formula & space group & system & method & substitution energy [eV] \\
\hline
Hf5TiC6 & #123 & Y substituting for Hf (YHf) (site 3 of 3), site fraction 1/20 & vdW-DF2 & 1.83 \\
B1 TaC & - & In substituting for Ta (InTa), site fraction 1/27 & DFT (r2SCAN) & 4.77 \\
Ag4In5 & #12 & Zn substituting for In (ZnIn) (10-fold site), site fraction 1/15 & PET-OMAD-S (machine-learned potential) & 0.10 \\
Zn2Al7 & #162 & Cd substituting for Zn (CdZn), site fraction 1/6 & DFT-PBEsol & 0.36 \\
Pd4Ag5Sn3 & P3m1 & Li substituting for Ag (site 2 of 5), 1 in 20 & DFT-PBEsol & -0.69 \\
Nb2RuB2 & #128 & Ga substituting for B (GaB), site fraction 1/16 & DFT-PBEsol & 1.99 \\
Cu2HgI4 & P-42m & Al substituting for Hg, 1 in 4 & PET-OMat-S (machine-learned potential) & -0.28 \\
KTl4Br5 & Immm & S substituting for Br (site 1 of 3), 1 in 15 & DFT (r2SCAN) & 2.58 \\